Calculated properties

Calculations on a surface Hf atom (bonded to 4 F and 4 O; 2.2 Å below the adsorbate-free surface's top heavy atom; one of 2 alike) beside intact adsorbed CoCp(CO)2 on fluorinated monoclinic HfO2(-111), with 18.3 F per nm² (coverage 0.76 per nm²) with r2SCAN on r2SCAN+rVV10 geometries (remark: the surface is metastable, as it has a lower form; a bond of the surface opens) yield a Bader effective charge of hafnium in the ground state of 2.73 e.